compound; space group; case; theory; result
In2GaAs3; Cm, no. 8; Cm configuration; HSEsol; calculated band gap Eg 0.15 eV
AuCuSn2; P-6m2; -; PET-OMat-S (machine-learned potential); single-crystal elastic constant C44 28.29 GPa